DFT results

## YTiNO2 in I2_12_12_1, orthorhombic
HSE06 results
atomic volume: 11.4 A^3/atom

## Mo2Nb3N5 in P-6m2, hexagonal
r2SCAN results
DOS near E_F (about ±0.2 eV): 0.402 states/eV per atom

## CdTa2O6 in Imm2, orthorhombic
GAM results
heat of formation: -2.08 eV/atom

## SrSnF6 in P312, trigonal, [11-20], [1-100] shear strain component = +3.6%
r²SCANh results
computed minimum direct band gap: 7.704 eV

## RbZnSb in P6_3/mmc, hexagonal
MS2 results
remark: doubtful: it includes the strain energy of another functional's geometry
heat of formation: -0.35 eV/atom

## Au2HgSiS2Se2 in C2, monoclinic
HSE06 results
computed E_gap: 2.35 eV

## SnGe3Si6 in Imm2
PET-MAD-S 1.6 (machine-learned potential) results
arithmetic mean of the Voigt and Reuss shear moduli: 45.15 GPa
Hill-averaged Young's modulus: 113.1 GPa
Hill-averaged Poisson ratio: 0.252
empirical-model Hv: 6.817 GPa
polycrystalline longitudinal sound velocity: 6.001 km s⁻¹
S-wave velocity of the polycrystalline material: 3.455 km s⁻¹

## KScS2 in P-3m1
PET-OMat-S+D3(BJ) (machine-learned potential) results
bulk modulus K: 53 GPa